First-principles data

cubic MnNi₆Ge (space group Fm-3m) was studied in r²SCAN, where its magnetic moment equals 0.80 μ_B/atom.
Cu2GeSb2S6 (space group Cm) was studied in r2SCAN+rVV10, where its magnetic moment equals 0.00 μ_B/atom.
monoclinic Nb₅N₂ (space group C2/c) was studied in r²SCAN, where its volume equals 14.3 Å^3/atom.
rhombohedral Sr₃(AsO₄)₂ (space group R-3m) was studied in r2SCAN+rVV10, where its shear elastic modulus equals 48 GPa and its Young's modulus equals 124 GPa.
Within PBEsol+DMFT at 600 K with a fixed double counting, orthorhombic Ti₄GeSi₇ (space group I2₁2₁2₁) is found to have a share of the density of states projected onto magnetic ions at the poorer gap edge in dynamical mean-field theory (0 if there is no gap or a wide band sets it) of 0.00 %.
Within r2SCAN+rVV10, trigonal Al₃CO₂ (space group P3) is found to have a magnetic moment of 0.00 μ_B/atom.
orthorhombic Cs₂Cu₂TiTe₄ (space group C222) was studied in r²SCAN, where its magnetic moment equals 0.00 μ_B/atom.
Within r2SCAN+rVV10, InCr2BS6 (space group P21/c) is found to have a volume of 17.7 Å^3/atom.
monoclinic Rh₂Si₂Se (space group P2₁) was studied in r2SCAN+rVV10, where its volume equals 15.7 Å^3/atom.
tetragonal LiYO₂ (space group I4₁/amd) was studied in r²SCAN, where its E_form equals -3.14 eV/atom.
Within r²SCAN, rhombohedral VCoB₄ (space group R3m) is found to have an E_form of -0.35 eV/atom.
orthorhombic YMnB₂ (space group Pnma) was studied in GGA-PBEsol, where its E_form equals -0.49 eV/atom.
tetragonal BeCN₂ (space group I-4m2) was studied in AFQMC on cohesion (with the RPA's size correction), where its auxiliary-field QMC cohesive energy E_coh equals 5.68 eV/atom and its fraction of the cohesive energy due to electron correlation equals 36 %.
Within HSE, RbNaCoMnSe3 (space group C2/m) is found to have a calculated E_gap of 2.50 eV.
Within r²SCAN, Cr2CoGa (space group P2/m) is found to have a magnetic moment of 0.10 μ_B/atom.
orthorhombic SiSe (space group F222) was studied in r2SCAN+rVV10, where its mass density equals 3.57 g/cc, its energy relative to competing phases equals 32 meV per atom and its cohesive energy equals 4.11 eV/atom.
Within r2SCAN, at 300 K with vibrations, trigonal HfZr₃Re₆Zn₂ (space group P3m1) is found to have a r2SCAN volume at 300 K including vibrational effects of 17.04 Å^3/atom.
Within r²SCAN, orthorhombic LaW₂N₃ (space group Cmmm) is found to have a volume of 14.0 Å^3/atom.
The (210) surface of NbIrCu (space group Pnma) was studied in r²SCAN, where its specific surface energy equals 1.97 J/m^2.
Within r²SCAN, Nb4Mn2Ge (space group Cmmm) is found to have an E_form of -0.22 eV/atom.
Within GGA-PBEsol, the (201) surface of UTi (space group Pmma) is found to have a work function φ of 3.78 eV.
Within r²SCAN, BaInAlSi (space group P-1) is found to have a calculated E_gap of 0.00 eV.
BiP2O6F (space group P-1) was studied in r2SCAN+rVV10, where its energy relative to competing phases equals 4 meV per atom and its cohesive energy equals 5.03 eV/atom.
Within SCAN, hexagonal Li₃As (space group P6₃/mmc) is found to have a calculated minimum direct band gap of 2.36 eV.
Re3OsN (space group P-6m2) was studied in r²SCAN, where its E_form equals -0.07 eV/atom.
Within r2SCAN+rVV10, monoclinic Ti₃Cu₃Sb₄ (space group P2₁/c) is found to have an E_form of -0.33 eV/atom.
Ba2AgTaO5 (space group R3) was studied in r²SCAN, where its mass density equals 6.83 g/cc, its energy relative to competing phases equals 42 meV per atom and its cohesive energy equals 5.92 eV/atom.
A (100)-oriented surface of tetragonal YMnC (space group P4₂/nnm) was studied in r²SCAN, where its specific surface energy equals 1.66 J/m^2.
trigonal Hf₃V₈Cr (space group P3m1) was studied in r²SCAN, where its shear elastic modulus equals 40 GPa and its Young's modulus equals 108 GPa.
Within r2SCAN+rVV10, monoclinic Lu₂In₃P₅ (space group Pm) (no spin) is found to have a mass density of 6.01 g/cc, a cohesive energy of 4.34 eV/atom and a density of states at the Fermi energy of 0.031 per eV per atom.
Within r²SCAN, Sr4Fe6O12Te (space group I-43m) is found to have a maximum local moment m_max of 3.51 Bohr magnetons, a volume magnetization μ_0M of 0.00 T and a magnetic energy difference ΔE = E_other − E_FM (lowest-energy other order) of -448 meV per magnetic atom.
tetragonal Cr₃W₂O₁₀ (space group P4₂nm) was studied in r2SCAN+U, where its shear elastic modulus equals 118 GPa and its Young's modulus equals 304 GPa.